First-principles data

compound	method	E − E_start [eV]
Si supercell with 1 Si removed and 1 C and 2 N inserted (structure 168361)	PBEsol	1.62